DFT results

DFT (r2SCAN) run on CuZn2F6 [P21/c] (remark: without LO-TO splitting) finished: highest zone-center phonon frequency = 519 cm-1
r2SCAN+U and HSE06 run on Fe2ScF9 [P-3m1] finished: static dielectric constant = 8
r2SCAN + spin-orbit coupling run on Ba3Zr2TiO9 [P-3m1], electrons finished: Seebeck coefficient at 600 K (doping 1e+18 per cm³) = -712 μV/K, Seebeck coefficient at 600 K (doping 1e+19 per cm³) = -514 μV/K, Seebeck coefficient at 600 K (doping 1e+20 per cm³) = -319 μV/K, Seebeck coefficient at 600 K (doping 1e+21 per cm³) = -142 μV/K
HSE06 + spin-orbit coupling run on Ca3Ga2P4 [C2/c], negative charge carriers (e⁻) finished: Seebeck coefficient at 600 K (doping 1e+18 per cm³) = -678 μV/K, Seebeck coefficient at 600 K (doping 1e+19 per cm³) = -481 μV/K, Seebeck coefficient at 600 K (doping 1e+20 per cm³) = -296 μV/K, Seebeck coefficient at 600 K (doping 1e+21 per cm³) = -140 μV/K
PBEsol + spin-orbit coupling run on C40 TaSi2 [P6222] finished: phonon-limited resistivity at 300 K = 33 μΩ cm; vs measured: resistivity 46 μΩ cm (silicide on bulk Si)
DFT (r2SCAN) run on BaSrHfZrO6 [P21] finished: rms displacement along one axis at 0 K (Ba) = 0.036 Å, rms displacement along one axis at 0 K (Sr) = 0.045 Å, rms displacement along one axis at 0 K (Hf) = 0.027 Å, rms displacement along one axis at 0 K (Zr) = 0.031 Å, rms displacement along one axis at 0 K (O) = 0.062 Å
r2SCAN + spin-orbit coupling run on Sb2SeS2 [R-3m] (remark: The undoped crystal's own electrons and holes change the coefficient by 10 μV/K or more up to 10¹⁸ per cm³ at 600 K and up to 10¹⁹ at 900 K, and the second set's often at heavier doping and lower temperature too. Those values, of which some even have their sign reversed, hang on the gap, and on giving electrons and holes the same relaxation time. r2SCAN usually makes a gap too narrow. HSE06 gives these bands a gap of 0.76 eV) finished: undoped Seebeck coefficient (a, 300 K) = -538 μV/K, undoped Seebeck coefficient (a, 600 K) = -231 μV/K, undoped Seebeck coefficient (a, 900 K) = -140 μV/K, undoped Seebeck coefficient (c, 300 K) = 909 μV/K, undoped Seebeck coefficient (c, 600 K) = 668 μV/K, undoped Seebeck coefficient (c, 900 K) = 516 μV/K
DFT (r2SCAN) run on Cu4Al [P213] finished: resistivity rise at 300 K = 0.36 % per K, resistivity at 77 K = 2.8 μΩ cm, resistivity of 8nm wire along best of three axes at 300 K = 37 μΩ cm, current weighted mean free path at 300 K = 12 nm, Drude lifetime at 300 K = 18 fs, electronic thermal conductivity by Wiedemann Franz at 300 K = 43 W/(m K)
PBEsol + spin-orbit coupling run on ZrAuGa [P-6m2] finished: phonon energy below which half of the resistivity at 77 K lies = 12 meV
DFT (r2SCAN) run on Ag6SbF12 [R-3] (remark: without LO-TO splitting) finished: highest zone-center phonon frequency = 616 cm-1
DFT (r2SCAN) run on Cs4K2CuSi2O8 [P42/mnm] finished: mean phonon frequency (Cs) = 67 cm-1, mean phonon frequency (K) = 144 cm-1, mean phonon frequency (Cu) = 208 cm-1, mean phonon frequency (Si) = 559 cm-1, mean phonon frequency (O) = 415 cm-1
DFT (r2SCAN) run on YZn3P3 [P63/mmc] (remark: has imaginary modes) finished: electronic permittivity = 11.8, refractive index = 3.43, birefringence = 0.056, reflectance below the gap = 0.301, electronic polarisability = 25.2 Å³ per formula unit, highest polar longitudinal frequency = 372 cm-1
DFT (r2SCAN) run on Mg2GeSiN4 [Pmn21] (remark: signs depend on the cell's orientation) finished: Pockels coefficient (r33) = -0.95 pm/V, Pockels coefficient (r13) = 0.86 pm/V, Pockels coefficient (r51) = 0.66 pm/V, Pockels coefficient (r23) = 0.43 pm/V, Pockels coefficient (r42) = 0.14 pm/V
DFT (r2SCAN) run on La3TiSb5 [P63/mcm], La 3d core level, reference: fcc lanthanum, in space group 225 finished: binding energy shift = 0.15 eV, initial state part of the shift = -0.09 eV, screening part of the shift = 0.24 eV
r2SCAN and HSE06 run on GdRuO4 [C2/c] finished: highest polar longitudinal frequency = 770 cm-1
DFT (r2SCAN) run on ilmenite CdTiO3 [R-3] finished: rms displacement at 298 K (Cd, c) = 0.083 Å, rms displacement at 298 K (Cd, perpendicular to c) = 0.079 Å, rms displacement at 298 K (Ti, c) = 0.072 Å, rms displacement at 298 K (Ti, perpendicular to c) = 0.067 Å, rms displacement at 298 K (O, c) = 0.086 Å, rms displacement at 298 K (O, perpendicular to c) = 0.079 Å
HSE06 + spin-orbit coupling run on BaSr2As4 [Fdd2], negative charge carriers (e⁻) finished: highest power factor over relaxation time (300 K) = 6.5 ×10¹⁰ W/(m K² s), highest power factor over relaxation time (600 K) = 19 ×10¹⁰ W/(m K² s), highest power factor over relaxation time (900 K) = 31 ×10¹⁰ W/(m K² s)
DFT (r2SCAN) run on zinc metagermanate (ZnGeO3) [C2/c], at a temperature of 300 K finished: lattice thermal conductivity within one 100 nm grain (a) = 2.6 W/(m K), lattice thermal conductivity within one 100 nm grain (b) = 2.2 W/(m K), lattice thermal conductivity within one 100 nm grain (c) = 3.9 W/(m K)
DFT (r2SCAN) run on LaZnSbO [P4/nmm], at a temperature of 600 K finished: lattice thermal conductivity (a) = 2.3 W/(m K), lattice thermal conductivity (b) = 2.3 W/(m K), lattice thermal conductivity (c) = 0.69 W/(m K)
r2SCAN + spin-orbit coupling run on Ag2HgSiS4 [I-42m] (remark: The undoped crystal's own electrons and holes change the coefficient by 10 μV/K or more up to 10¹⁹ per cm³ at 900 K, and the second set's often at heavier doping and lower temperature too. Those values hang on the gap, and on giving electrons and holes the same relaxation time. r2SCAN usually makes a gap too narrow. HSE06 gives these bands a gap of 1.53 eV) finished: undoped conductivity over relaxation time (600 K) = 0.0028 ×10¹⁸ per Ω m s, undoped conductivity over relaxation time (900 K) = 0.065 ×10¹⁸ per Ω m s
DFT (r2SCAN) run on MnAl12 [Im-3] finished: mean on site force constant (Mn) = 162 N/m, mean on site force constant (Al) = 102 N/m
r2SCAN+rVV10 run on Ca2PI [R-3m], at a temperature of 600 K finished: median free path (heat carriers) = 4.3 nm, median speed (heat carriers) = 2.3 km/s, median lifetime (heat carriers) = 2.6 ps
DFT (r2SCAN) run on NaNiH3 [Pm-3m] finished: mean phonon frequency (Na) = 208 cm-1, mean phonon frequency (Ni) = 209 cm-1, mean phonon frequency (H) = 1022 cm-1
DFT (r2SCAN) run on Ca2(Se2O5)(SeO3) [P-1], at a temperature of 300 K finished: lattice thermal conductivity within one 100 nm grain (a) = 1.4 W/(m K), lattice thermal conductivity within one 100 nm grain (b) = 0.90 W/(m K), lattice thermal conductivity within one 100 nm grain (c) = 1.3 W/(m K)
r2SCAN + spin-orbit coupling run on Ba3Mg2Cu2Sb4 [P-3m1] (remark: The undoped crystal's own electrons and holes change the coefficient by 10 μV/K or more up to 10¹⁹ per cm³ at 600 K and up to 10¹⁹ at 900 K, and the second set's often at heavier doping and lower temperature too. Those values hang on the gap, and on giving electrons and holes the same relaxation time. r2SCAN usually makes a gap too narrow. HSE06 gives these bands a gap of 0.56 eV) finished: undoped Seebeck coefficient (a, 300 K) = 304 μV/K, undoped Seebeck coefficient (a, 600 K) = 113 μV/K, undoped Seebeck coefficient (a, 900 K) = 60 μV/K, undoped Seebeck coefficient (c, 300 K) = -248 μV/K, undoped Seebeck coefficient (c, 600 K) = -206 μV/K, undoped Seebeck coefficient (c, 900 K) = -198 μV/K
DFT (r2SCAN) run on LaY7O12 [C2/c] finished: highest mode slope = 5.5 cm-1/GPa, highest mode Gruneisen parameter = 1.35, least Gruneisen parameter of modes from 50 cm-1 = -2.4, bulk modulus = 146 GPa
DFT (r2SCAN) run on RhSbSe [P213], at a temperature of 300 K finished: median free path (heat carriers) = 87 nm, median speed (heat carriers) = 2.6 km/s, median lifetime (heat carriers) = 31 ps
DFT (r2SCAN) run on NaGaSi2O6 clinopyroxene, at a temperature of 300 K finished: lattice thermal conductivity within one 100 nm grain (a) = 3.9 W/(m K), lattice thermal conductivity within one 100 nm grain (b) = 3.9 W/(m K), lattice thermal conductivity within one 100 nm grain (c) = 7.0 W/(m K)
r2SCAN + spin-orbit coupling run on BeSnAsP [Cc], holes (remark: The undoped crystal's own electrons and holes change the coefficient by 10 μV/K or more up to 10¹⁸ per cm³ at 900 K, and the second set's often at heavier doping and lower temperature too. Those values hang on the gap, and on giving electrons and holes the same relaxation time. r2SCAN usually makes a gap too narrow. HSE06 gives these bands a gap of 1.34 eV) finished: Seebeck coefficient at 600 K (doping 1e+18 per cm³) = 522 μV/K, Seebeck coefficient at 600 K (doping 1e+19 per cm³) = 330 μV/K, Seebeck coefficient at 600 K (doping 1e+20 per cm³) = 172 μV/K, Seebeck coefficient at 600 K (doping 1e+21 per cm³) = 70 μV/K
DFT (r2SCAN) run on rubidium hydrogen selenate (RbHSeO4) [P212121] finished: highest phonon frequency = 2846 cm-1, highest longitudinal phonon frequency at gamma = 2845 cm-1, mean phonon frequency = 525 cm-1, Debye temperature of the mean phonon frequency = 1006 K, widest phonon gap = 1429 cm-1, zero point energy = 97.6 meV/atom
r2SCAN + spin-orbit coupling run on CaAgP [P-62m], negative charge carriers (e⁻) (remark: The undoped crystal's own electrons and holes change the coefficient by 10 μV/K or more up to 10¹⁸ per cm³ at 300 K, up to 10¹⁹ at 600 K and up to 10¹⁹ at 900 K, and the second set's often at heavier doping and lower temperature too. Those values, of which some even have their sign reversed, hang on the gap, and on giving electrons and holes the same relaxation time. r2SCAN usually makes a gap too narrow. HSE06 gives these bands a gap of 0.18 eV) finished: Seebeck coefficient at 600 K (doping 1e+18 per cm³) = 3 μV/K, Seebeck coefficient at 600 K (doping 1e+19 per cm³) = -68 μV/K, Seebeck coefficient at 600 K (doping 1e+20 per cm³) = -51 μV/K
DFT (r2SCAN) run on minrecordite CaZn(CO3)2, at a temperature of 300 K finished: lattice thermal conductivity within one 100 nm grain (a) = 3.7 W/(m K), lattice thermal conductivity within one 100 nm grain (b) = 3.7 W/(m K), lattice thermal conductivity within one 100 nm grain (c) = 2.8 W/(m K)